Pb3Zn5S6Se2 in P3m1, No. 156 / r2SCAN meta-GGA / mean atomic volume: 24.9 Å³ per atom
B5PAs2Sb2 in I-4m2, No. 119 / DFT (PBEsol) / bulk modulus K: 129 GPa
TiFe2In in P4/mmm, No. 123, spins parallel / r2SCAN meta-GGA (remark: doubtful) / mean atomic volume: 15.3 Å³ per atom
YCrPt6 in P4/mmm, No. 123 / DFT (PBEsol) (remark: without LO-TO splitting) / highest Γ-point phonon frequency: 226 cm^-1